compound, case, theory, remark, axial ¹⁰⁷Ag hyperfine coupling b (A∥ = a + 2b) [MHz]
diamond (carbon), "silver substitutional, charge -1, spin 1, about C3v symmetry, nucleus: Ag with 12 C at 1.89 to 2.57 Å, part of the defect and with the most spin", DD-PBE0 on HSE06 geometries, "transition-metal guests' couplings missed their lab check; the orbital term is left out, and may be large", 18.3